DFT results

a-InGaZnO4 (cooling rate 270 K/ps), O atom (bonded to 3 In and 1 Ga; 3.91 Å from the defect) at interstitial H (charge +1; as a hydroxyl; nearest metals In at 2.6 Å, In at 2.7 Å, In at 2.8 Å, Ga at 2.8 Å and Zn at 2.9 Å); r2SCAN meta-GGA (remark: such values missed their lab check; a learned potential made the glass; includes a lasting rearrangement of the glass); quadrupole coupling C_Q of ¹⁷O: -1.80 MHz; field-gradient asymmetry η: 0.82
O atom in an interstitial site of the asymmetric 22° (10 -9 -1 7)/(5 -11 6 7) GB in hcp Ru, site ranked 55 of 136 from the most stable by a learned potential, 0.84 solute atoms per nm²; DFT (PBEsol) (remark: not checked against measurements); segregation energy from its most stable site in bulk Ru (negative if bound): -1.53 eV
a vacancy of O at the 180° domain wall on (010) in polar orthorhombic (Pca21) ZrO2, with the tetragonal pattern kept and the polar layers in register, charge 0, defect at (0.25, 0.75, 0.25) of the non-polar parent's cell, 3-fold O site, one defect per 54 Å² of wall; PBEsol on r2SCAN+rVV10 geometries (remark: not checked against measurements); binding energy to the wall (positive if they attract): 0.117 eV; size of its energy difference between the two domains: 0.000 eV
the aqueous cleavage of the Si-O bond of Si(OH)2F-OSiH3 (a cluster model of SiO2) by HCl, 3 further explicit waters, etchant at 1 mol/L, its parts already together, direct path with no adduct; ωB97M-V/SMD//B3LYP-D4 (remark: this method missed its lab check); electronic energy of the reactant complex relative to the separated reactants: -41.9 kJ/mol; electronic energy of the transition state relative to the separated reactants (Si-Cl forms, Si-O breaks and 2 H transfers): 32.5 kJ/mol; electronic energy of the product complex relative to the separated reactants: 2.7 kJ/mol
gas-phase reaction PMe2Br → PMe2 + Br; ωB97M(2)//PBE0-D3(BJ); bond dissociation enthalpy at 298 K: 297.0 kJ/mol
Zn0.67Mg0.33O (wurtzite), Y content 12.5% of cation sites, compensating cation vacancies 6.25% of cation sites, stress-free, one quasi-random Zn23Mg16Y6O48 cell; HSE06 hybrid DFT (remark: not checked against measurements); electromechanical coupling kt²: 16.3 %
chlorinated m-HfO2(-111), Cl areal density 9.2 × 10¹⁴ cm⁻², reaction HfI* + Cl* + HI(g) → HfI2* + HCl(g) at a top Hf atom (originally bonded to 4 O and 3 Cl), 1.31 nm² cell; r2SCAN+rVV10 (remark: not checked against measurements; includes the strain of a crowded layer; may include a rearrangement of the surface); reaction energy of the ligand's uptake: 0.19 eV
amorphous phase of In-Ga-Zn-O with 1:2:1 cation stoichiometry, O atom (neighbours Ga at 1.79 Å (which has 4 O), In at 2.08 Å (5 O), In at 2.31 Å (6 O); 2.77 Å from the defect) at an O vacancy holding one H (charge -1; as H on metal; the missing O was bonded to 1 In and 2 Ga; nearest metals Ga at 1.9 Å, In at 2.5 Å, Ga at 2.7 Å, In at 3.0 Å and In at 3.6 Å); r2SCAN ΔSCF (remark: not checked against measurements; a learned potential made the glass; metals trap two of the electrons, and in HSE06 such forms are almost never as stable as charge +1; includes a lasting rearrangement of the glass; without the cell's charged background, about 0.2 eV higher per unit of positive charge); core-level O 1s binding-energy shift (relative to its element's mean in the defect-free film): -0.17 eV
gas-phase ion-pair formation e⁻ + W(CO)4(NCMe) → W(CO)4⁻ + MeCN⁺ + e⁻, NCMe: acetonitrile; r2SCAN-D4//ωB97X-D3(BJ) (remark: not checked against measurements); thermochemical threshold energy at 0 K: 11.23 eV
one Ta atom on free-standing monolayer 1H-WS2 with two neighbouring S vacancies in the upper face, where it lands from above; r2SCAN+rVV10; Bader charge of Ta: 0.92 e; Hirshfeld moment of Ta: 0.19 μB; net spin moment: 1 μB; shortest Ta-W distance: 2.50 Å; shortest Ta-S distance: 2.57 Å
dissociation of adsorbed SiCl3F into adsorbed SiCl3 and F on the Co/Si-terminated CoSi(100) surface; harmonic transition-state theory on optB88-vdW//rev-vdW-DF2 (remark: the same calculation in rev-vdW-DF2 missed its lab check on barriers; DFT didn't follow the whole path); log10 of the forward rate constant in s⁻¹ (200 °C): 8.3; log10 of the forward rate constant in s⁻¹ (300 °C): 9.1; log10 of the forward rate constant in s⁻¹ (400 °C): 9.6; log10 of the backward rate constant in s⁻¹ (300 °C, per site at unit coverages): 2.6; log10 of the reaction probability per collision from the gas (300 °C): -1.9
beta-Si3N4 (0001) surface, 6.0 NH2/nm² + 6.0 NH/nm², reaction N-H* + AlMe3 → N-AlMe2* + CH4 (first ligand exchange), 1.50 nm² cell; r2SCAN+rVV10; Bader charge of the reacting N atom at the transition state: -1.89 e; Bader charge of the reacting H atom at the transition state: 0.34 e; Bader charge of the reacting Al atom at the transition state: 2.42 e; Bader charge of the reacting C atom at the transition state: -0.56 e